At the DFT (r2SCAN) level, Ru3Cu2Al5 (space group P2/m) shows an average bond length from Cu to its 14 closest atoms of 2.755 Å.
At the DFT (r2SCAN) level, Ta6Cu3Pd (space group Amm2) shows an average bond length from Cu to its 14 closest atoms of 2.887 Å.